DFT results

When a surface Hf atom (bonded to 6 O, and to P of the adsorbate; 3.3 Å below the adsorbate-free surface's top heavy atom) beside intact adsorbed PH3 on a-HfO2 (6.7 OH/nm²) (adsorption density 0.84 nm⁻²) is calculated with r2SCAN+rVV10 (remark: one small patch, and a learned potential made the glass), the length of the shortest hafnium–oxygen bond is 1.99 Å, the longest Hf–O bond length is 2.26 Å and the interatomic distance of the Hf-P bond (substrate to adsorbate) is 2.98 Å.